Compound, Space group, Case, Theory, Remark, Result
amorphous In-Zn-O with In:Zn = 1:2, -, "O atom (bonded to 2 In and 1 Zn; 3.20 Å from the defect) at an O vacancy (charge 0; the missing O was bonded to 1 In and 3 Zn; nearest metals Zn at 1.7 Å, In at 2.4 Å, Zn at 2.4 Å, Zn at 2.7 Å and Zn at 3.0 Å)", r²SCAN, such values missed their lab check; a learned potential made the glass, C_Q (e²qQ/h) of ¹⁷O 4.95 MHz; η_Q 0.48
rhombohedral LaAlO₃, -, "substitutional vanadium on the Al site, net spin 0 μB at charge +2 and 1 μB at charge +1", DD-r2SCAN, such values missed their lab check, "relaxation energy in charge state +2, from the equilibrium geometry of charge state +1 0.95 eV; Huang–Rhys factor in charge state +2, starting from the geometry of charge state +1 18; effective phonon energy ħΩ in charge state +2, along the +2/+1 configuration coordinate 46 meV; relaxation energy in charge state +1, from the equilibrium geometry of charge state +2 0.98 eV; Huang–Rhys factor in charge state +1, starting from the geometry of charge state +2 18; effective phonon energy ħΩ in charge state +1, along the +2/+1 configuration coordinate 46 meV"
bare Cu(111), -, "Zn atom (bonded to 2 C, and to 2 Cu of the surface) of intact adsorbed ZnEt2, coverage 0.67 per nm²", r2SCAN on r2SCAN+rVV10 geometries, "at best metastable, as a reacted form is lower", "initial-state Bader charge of Zn (no core hole) 0.64 e; Q_Bader of Zn (final state, incl. core-hole charge) 1.03 e; Bader electron gain ΔN of the adsorbate in response to core ionization (overestimates the transferred charge) 0.66"
adsorbate-free Pt(111) surface, -, "ordered monolayer of the alcohol C18H38O (R-OH → RO* + ½ H2, R = octadecyl), 4.28 molecules per nm², 2 per cell", optB88-vdW on rev-vdW-DF2 geometries, this kind of calculation missed its lab check; such changes were mostly too negative; noisy by about 0.05 eV, work function change upon coating -1.04 eV
bare Pd(111), -, "surface Pd atom (bonded to 9 Pd, and to C and Ru of the adsorbate; 0.1 Å above the adsorbate-free surface's top heavy atom) beside intact adsorbed Ru(EtCp)2, coverage 0.95 per nm²", PBEsol ΔSCF on r2SCAN+rVV10 geometries, "its lab check passed, but had no case like this; partly dissociated, with a bond stretched by over 18%", "Pd 3d5/2 binding energy (referenced to the Fermi level, calibrated to one measured line) 335.17 eV; Pd 3d5/2 binding energy shift relative to the substrate peak 0.09 eV"
wurtzite AlN, #186, "substitutional Mg on the Al site adjacent to substitutional Hf on the Al site, charge -1, spin 1/2, about Cs symmetry, nucleus: Al with 4 N at 1.89 to 1.93 Å, 2.98 Å from the atom with the most spin, mean of 2 alike", PBEsol on HSE06 geometries, the isotropic part lacks core polarization, isotropic ²⁷Al HFCC 24.8 MHz; ²⁷Al anisotropic hyperfine constant b (A∥ = a + 2b) 6.80 MHz
titanium substituting for silicon at the Σ5 (210)[001] symmetric tilt grain boundary in fluorite NiSi₂, -, "substituting on the most compressed Si site, one solute atom per 1.30 nm²", r²SCAN, not checked against measurements, impurity segregation energy with respect to a substitutional lattice site in bulk NiSi₂ (negative if bound) -0.06 eV
amorphous In-Ga oxide (In:Ga = 1:1), -, "O atom (bonded to 1 In and 2 Ga; 2.90 Å from the defect) at an O vacancy with one H 3.4 Å away (charge -1; as H on metal; the missing O was bonded to 3 In and 1 Ga; the metals nearest to the vacant site are In at 1.5 Å, In at 2.0 Å, Ga at 2.2 Å, In at 3.3 Å and Ga at 3.6 Å)", HSE06 on r2SCAN geometries, "such values missed their lab check; a learned potential made the glass; metals trap two of the electrons, and in HSE06 such forms are almost never as stable as charge +1", C_Q (e²qQ/h) of ¹⁷O 5.16 MHz
the reaction SiH3N(CH3)2* → SiH2N(CH3)2* + H* on Si-terminated MnP-type RhSi(011) (axes b < a < c) precovered with 12.6 Si per nm², -, 1.58 nm² cell, harmonic transition-state theory on RPBE//rev-vdW-DF2, "the search may have missed a lower arrangement of the layer; may be too fast, as any rise to the separated fragments isn't counted", log10 of the reaction probability per incident gas molecule at 300 °C -13.2
isolated Ti adatom on strained W(110) (in-plane ε_xx = ε_yy = −1.5%), -, -, r2SCAN+rVV10, -, nearest-neighbour distance to W at the saddle point for the most facile hop 2.52 Å; h_TS of the easiest hop (zero at the clean surface's outermost atom) 2.06 Å; Bader charge at the transition state of the lowest-barrier hop 0.85 e; absolute Hirshfeld spin moment of the adatom at the saddle point of the easiest hop 1.32 Bohr magnetons
Zn on Ru's site in amorphous Ru80P20, -, mean over sites, r²SCAN, a learned potential made the glass, net Bader charge of Zn 0.38 e; QTAIM atomic volume of Zn 11.0 Å3; magnetic moment per Zn atom 0 Bohr magnetons; shortest Zn–X distance (X = any atom) 2.50 Å
gaseous RuCpMe, -, name: (cyclopentadienyl)(methyl)ruthenium, binary-encounter-Bethe (BEB) theory on G0W0 levels//ωB97X-D3(BJ), not checked against measurements, total electron-impact ionization cross section at 50 eV 22.7 Å²; total electron-impact ionization cross section at 70 eV 23.6 Å²; total electron-impact ionization cross section at 100 eV 22.7 Å²; total electron-impact ionization cross section at 200 eV 17.9 Å²; total electron-impact ionization cross section at 500 eV 10.4 Å²; total electron-impact ionization cross section at 1000 eV 6.31 Å²
step from cyclo[C(CH₃)CCCHCH(O)]* and O* (initial state) to cyclo[C(CH₂)CCCHCH(O)]* and OH* (final state) on the Ir(100) facet, -, -, rev-vdW-DF2, not checked against measurements, "surface reaction energy ΔE, each adsorbate in its own cell -0.08 eV"
α-Al₂O₃(11̄02) following HBr adsorption on the bare surface to θ = 4.1 nm⁻², -, "reaction HBr(g) → HBr(surface, split or whole), 1.22 nm² cell", RPBE//r2SCAN+rVV10, not checked against measurements, "avg. reaction energy, zero to current coverage -1.33 eV; avg. reaction energy, initial coverage 1.6 nm⁻², final coverage as stated -1.28 eV"
Ni-decorated Σ13(510)/[001] STGB in bcc-Mo, -, "interstitial, 1.32 solute atoms per nm²", r²SCAN, -, smallest distance between an nickel atom and any molybdenum atom 2.44 Å; nickel solute charge by Bader partitioning -0.89 e; change in grain boundary normal expansion with respect to the clean boundary 0.11 Å
an O vacancy near the interface of monoclinic ZrO2(001) on amorphous SiO2, -, "0.8 Å into the monoclinic ZrO2 from interface 2, at a site bonded to 2 Zr", TASK, one site in one model; shallow levels aren't counted, equilibrium defect charge state for E_F at the monoclinic ZrO₂ VBM 2 e; most stable charge state with the Fermi level at the conduction-band minimum of monoclinic ZrO₂ -1 e